PBEsol + Kubo-Greenwood run on W (Im-3m, No. 229), random substitution of tungsten by germanium, 3.0 defects per 100 lattice sites, static lattice, directionally averaged (remark: spin-orbit coupling, which is left out, would probably raise it) finished: residual resistivity = 25.6 μΩ cm, residual resistivity per defect concentration = 8.5 μΩ cm per % of sites